DFT results

Q: What does r2SCAN give for BaMg2In3 (Cmcm)?
A: The average Ba Bader charge is 1.22 e, the average Mg Bader charge is 1.40 e and the average In Bader charge is -1.34 e.

Q: What does r2SCAN give for HfTi2Ir3 (P4/mmm)?
A: The average Hf Bader charge is 1.62 e, the average Ti Bader charge is 1.57 e and the average Ir Bader charge is -1.58 e.

Q: What does r2SCAN give for Sc2AgSi2 (P4/mbm)?
A: The average Sc Bader charge is 1.52 e, the average Ag Bader charge is -0.79 e and the average Si Bader charge is -1.13 e.

Q: What does r2SCAN give for Eu2Tl3In (P3m1)?
A: The average Eu Bader charge is 1.23 e, the average Tl Bader charge is -0.69 e and the average In Bader charge is -0.39 e.